Computed values

La5As4S [#87] | DFT (PBEsol) | ρ(300 K) 27.9 μΩ cm
Li2Cu7Ga3 [I4/mmm] | r2SCAN meta-GGA | ρ(300 K) 7.0 μΩ cm
Sc5Ge3 [#193] | r2SCAN meta-GGA | ρ(300 K) 86.2 μΩ cm
InSb2Te4 [R-3m] | r2SCAN meta-GGA | ρ(300 K) 258.3 μΩ cm
Cu3AsSe4 [I-42m] | r2SCAN meta-GGA | ρ(300 K) 70.3 μΩ cm
Hf8C2N3 [C2/m] | r2SCAN meta-GGA | ρ(300 K) 52.5 μΩ cm
Mo5W2 [#166] | r2SCAN meta-GGA | ρ(300 K) 6.2 μΩ cm
OsTm3 [#62] | r2SCAN meta-GGA | ρ(300 K) 106.8 μΩ cm
TiScB4 [#191] | r2SCAN meta-GGA | ρ(300 K) 7.1 μΩ cm
Sc4GeS2 [Cmcm] | DFT (PBEsol) | ρ(300 K) 101.4 μΩ cm
GaSc4S2 [#63] | r2SCAN meta-GGA | ρ(300 K) 90.9 μΩ cm
Al2Pd3La2 [#63] | r2SCAN meta-GGA | ρ(300 K) 53.0 μΩ cm